Simulation summary

With DFT (PBE), we obtain for NiAl2 [Immm] (-2.4% biaxial strain in the (001) plane, other dimensions held) a computed band gap of 0.00 eV.
With DFT (PBEsol), we obtain for PbSrTi2O6 [P4mm] (ε_[110] = -1.5%, uniaxial) a mean transverse strain of 0.547 %.
With DFT (PBEsol), we obtain for Zr2NS [R-3m] an energy of formation of -1.77 eV per atom.
Calculations on HfZrN2 [P-6m2] with PET-OMAD-S (machine-learned potential) yield a lowest optical phonon at the zone centre (negative if imaginary) of 151.1 cm⁻¹.
Calculations on NaCu2 [Fd-3m] (in the NaAg2 lattice) with DFT (PBEsol) (remark: without LO-TO splitting) yield a top optical phonon of 151 cm⁻¹.
Calculations on ordered GaSe0.5S0.5 [P3m1] with HSE06@PBE yield a computed smallest direct gap of 1.898 eV.
With DFT-LDA, we obtain for a 2D slab of LiCuBr2 (+1% in-plane uniaxial strain perpendicular to the shortest lattice vector, other dimensions fixed) a computed smallest direct gap of 2.462 eV.
With MACE-MPA-0 (machine-learned potential), we obtain for AlSc2Ga3N6 [P3m1] (ε_[0001] = +1%, uniaxial) an energy relative to the unstrained cell of 1.268 meV/atom and a uniaxial stress, positive in tension of 4.032 GPa.